Formula  System  Method  Remark  O 1s binding energy (referenced to the vacuum level of the adsorbate-free surface, calibrated to one measured line) [eV]  O 1s chemical shift referenced to the substrate's own O 1s line [eV]  Initial-state contribution to the substrate-referenced oxygen 1s binding-energy shift [eV]  ΔBE_final(O 1s) vs. substrate peak [eV]
(101) face of alpha-cristobalite SiO2 with 2.4 O-bound trimethylsilyl groups and 2.4 OH groups per square nanometre  O atom (in C2HF3O2; bonded to H and C) of reacted CF3COOH (turned into C3H4F3O2 (with CH3 from the slab, on Si)), adsorbed at an areal density of 0.61/nm²  r2SCAN ΔSCF on r2SCAN+rVV10 geometries  its lab check passed, but had no case like this; one of several forms of this termination; other products may be lower  538.42  1.15  0.58  0.57